When Sn₆InCa₇KTe₇O₄₂ [P3] is calculated with r²SCAN+rVV10, the density ρ is 5.20 g/cm3, the signed distance to the hull of all other phases (positive above) is 51 meV atom⁻¹ and the cohesive energy Ec is 4.73 eV atom⁻¹.
We ran r²SCAN on CuTi₃₂C₁₂N₁₆ [R32] (spin polarisation off) and found that its density ρ is 5.11 g/cm3, its cohesive energy Ec is 6.74 eV atom⁻¹ and its DOS at EF is 0.30 per eV per atom.
We ran r²SCAN on CdCa₇O₈ [P4/mmm] and found that its density ρ is 3.96 g/cm3, its signed distance to the hull of all other phases (positive above) is 1 meV atom⁻¹ and its cohesive energy Ec is 5.38 eV atom⁻¹.
We ran r²SCAN on LaCo2Al9 [Cmc21] and found that its density ρ is 4.15 g/cm3, its signed distance to the hull of all other phases (positive above) is 124 meV atom⁻¹, its cohesive energy Ec is 4.10 eV atom⁻¹ and its DOS at EF is 0.37 per eV per atom.
When Tb2Al2Si3 [R-3m] is calculated with r²SCAN, the density ρ is 5.03 g/cm3, the signed distance to the hull of all other phases (positive above) is 73 meV atom⁻¹ and the DOS at EF is 0.23 per eV per atom.
We ran r²SCAN on AlFe₂Ge [Fm3̄m] and found that its density ρ is 7.49 g/cm3, its signed distance to the hull of all other phases (positive above) is 198 meV atom⁻¹, its cohesive energy Ec is 4.17 eV atom⁻¹ and its DOS at EF is 0.57 per eV per atom.
When PdCuAl2 [Fm-3m] is calculated with r²SCAN, the density ρ is 6.84 g/cm3, the signed distance to the hull of all other phases (positive above) is 23 meV atom⁻¹, the cohesive energy Ec is 4.36 eV atom⁻¹ and the DOS at EF is 0.20 per eV per atom.
We ran r²SCAN on Pt₅ZrSi [P4/mmm] and found that its density ρ is 16.32 g/cm3, its cohesive energy Ec is 6.55 eV atom⁻¹ and its DOS at EF is 0.177 per eV per atom.
We ran vdW-DF3-opt2 on SnGeSe2 [Pmc21] and found that its density ρ is 5.77 g/cm3 and its signed distance to the hull of all other phases (positive above) is 9 meV atom⁻¹.
When Sc₃GeN₂ [P6₃/mmc] is calculated with r²SCAN, the density ρ is 4.66 g/cm3, the signed distance to the hull of all other phases (positive above) is 47 meV atom⁻¹, the cohesive energy Ec is 5.96 eV atom⁻¹ and the DOS at EF is 0.18 per eV per atom.
We ran r²SCAN on AcRbSiO₄ [Pnma] and found that its density ρ is 6.33 g/cm3, its signed distance to the hull of all other phases (positive above) is -53 meV atom⁻¹ and its cohesive energy Ec is 6.08 eV atom⁻¹.
When Fe₂Mg₇O₉ [C2] is calculated with r²SCAN+U, the density ρ is 4.12 g/cm3 and the signed distance to the hull of all other phases (positive above) is 9 meV atom⁻¹.